* V_S–F complex near the a-HfO2/1L-MoS2 interface, located in the single layer of MoS2, 1.5 Å off interface #1: TASK (remark: one site in one model; shallow levels aren't counted) stable charge state with the Fermi level at the VBM of monolayer MoS2 1 e, equilibrium charge state (EF at the 1L-MoS2 CBM) 0.00 e